First-principles data

Compound; System; Method; Remark; Result
reaction MoHCp(CO)2* → MoH(CO)2* + (Cp)* on Mo(110); -; rev-vdW-DF2; "this method missed its lab check; a lower path, on which other bonds change too, may exist; DFT didn't follow the whole path"; activation barrier from the adsorbed reactant 2.05 eV
the reaction C2H6* → 2 CH3* on Al/Ni-terminated NiAl(110); -; r2SCAN+rVV10//rev-vdW-DF2; "the same calculation in rev-vdW-DF2 missed its lab check; the surface itself rearranges"; "activation barrier from the adsorbed reactant 2.99 eV; energy of the transition state relative to the gas-phase reactant 2.78 eV"
reaction Ru(Me-amd)2* → Ru(CH3NC(CH3)NCH2)(Me-amd)* + H* on Ru(10-11); Me-amd: N,N'-dimethylacetamidinate; RPBE//rev-vdW-DF2; -; activation barrier from the adsorbed reactant 0.77 eV
reaction hfac* → CF3C(O)CC(CF3)O* + H* on Al-terminated θ-CuAl2(001); hfac: hexafluoroacetylacetonate; rev-vdW-DF2; "this method missed its lab check; the surface itself rearranges; the saddle has no imaginary mode on a rigid slab; a much lower path may exist"; activation barrier from the adsorbed reactant 2.13 eV
reaction Zn(C2H5)(hfac)* → Zn(hfac)* + C2H5* on Ir(111); hfac: hexafluoroacetylacetonate; optB88-vdW//rev-vdW-DF2; the same calculation in rev-vdW-DF2 missed its lab check; "activation barrier from the adsorbed reactant 0.13 eV; energy of the transition state relative to the gas-phase reactant -2.47 eV"
surface reaction CH3CH2CH2C_ads → CH3CH2CHC_ads + H_ads on Al3Sc(111), Al/Sc termination; -; RPBE//rev-vdW-DF2; -; activation barrier from the adsorbed reactant 0.62 eV
surface reaction N(CH3)2_ads → CH3NCH2_ads + H_ads on IrAl(110), Al/Ir termination; -; optB88-vdW//rev-vdW-DF2; the same calculation in rev-vdW-DF2 missed its lab check; activation barrier from the adsorbed reactant 0.51 eV
loss of one H atom from adsorbed C2H4 to the Rh(111) surface, leaving CH2CH* and H*, at a CH precoverage of 4.0 per nm²; in-plane cell area 1.01 nm²; r2SCAN+rVV10//rev-vdW-DF2; "the same calculation in rev-vdW-DF2 missed its lab check on clean surfaces' barriers; the slab's lower magnetic state isn't used"; "activation barrier from the adsorbed reactant 0.33 eV; reverse activation barrier from the separately adsorbed products 0.47 eV; energy of the transition state less that on the clean surface, both relative to the gas 0.10 eV"
formation of SiN(C(CH3)(NCH(CH3)2))(CH(CH3)2)* and H* from SiHN(C(CH3)(NCH(CH3)2))(CH(CH3)2)* on the NiSi(111) surface terminated by Ni and Si atoms; -; RPBE//rev-vdW-DF2; the surface itself rearranges; activation barrier from the adsorbed reactant 0.05 eV
bond scission of adsorbed SiF2N(CH3)2 that gives N(CH3)2* and SiF2* on the Si-terminated (111) surface of NiSi2; -; rev-vdW-DF2; this method missed its lab check; activation barrier from the adsorbed reactant 0.60 eV
the reaction CH3NCNCH3* → CH3NCNCH2* + H* on Si-terminated CoSi2(111); -; optB88-vdW//rev-vdW-DF2; the same calculation in rev-vdW-DF2 missed its lab check; "activation barrier from the adsorbed reactant 1.66 eV; energy of the transition state relative to the gas-phase reactant -0.74 eV"
the reaction cyclo[CH(SiCl)CHCHCHCH]* → cyclo[CH(Si)CHCHCHCH]* + Cl* on Si/Ti-terminated C54-TiSi2(131) (axes a < b < c); -; RPBE//rev-vdW-DF2; the barrier may be too low, as DFT didn't follow the whole path; activation barrier from the adsorbed reactant 0.38 eV
the reaction CH2C(CH)N* → CH2C(C)N* + H* on Si-terminated hexagonal MoSi2(10-11); -; rev-vdW-DF2; "this method missed its lab check; the surface itself rearranges; the barrier may be far too high, as the path may not begin at the reactant's lowest pose"; activation barrier from the adsorbed reactant 0.93 eV
SiI3CH3* ⟶ SiI2CH3* + I* at the Si-terminated (011) facet of PtSi (lattice constants b < a < c); -; r2SCAN+rVV10//rev-vdW-DF2; the same calculation in rev-vdW-DF2 missed its lab check; "activation barrier from the adsorbed reactant 0.14 eV; energy of the transition state relative to the gas-phase reactant -0.61 eV"
CH2NH(ads) → CHNH(ads) + H(ads) on Ni-terminated δ-Ni2Si(100) (axes b < a < c); -; RPBE//rev-vdW-DF2; -; "activation barrier from the adsorbed reactant 0.45 eV; energy of the transition state relative to the gas-phase reactant -0.36 eV"
CH2NH(a) → CH2N(a) + H(a) on the W(110) facet; -; optB88-vdW//rev-vdW-DF2; the same calculation in rev-vdW-DF2 missed its lab check; "activation barrier from the adsorbed reactant 0.99 eV; energy of the transition state relative to the gas-phase reactant -1.70 eV"